DFT results

| Formula | System | Theory | Remark | Core-level Cu 2p3/2 binding energy (from the Fermi level, calibrated to one measured line) [eV] | Core-level Cu 2p3/2 binding-energy shift (relative to the substrate's own line) [eV] | Initial-state part of the Cu 2p3/2 shift (relative to the substrate's own line) [eV] | Final-state (screening) part of the Cu 2p3/2 shift (relative to the substrate's own line) [eV] |
|---|---|---|---|---|---|---|---|
| Cu(111) (clean surface) | surface Cu atom (bonded to 9 Cu, and to S of the adsorbate; 0.1 Å above the adsorbate-free surface's top heavy atom; one of 2 alike) beside the adsorbed product of the step EtSH → SEt* + H* (EtSH dissociates at a bond to H), surface coverage 1.14 nm⁻² | r²SCAN ΔSCF on r²SCAN+rVV10 geometries | its lab check passed, but had no case like this; the product may have lower forms | 932.72 | -0.08 | 0.01 | -0.09 |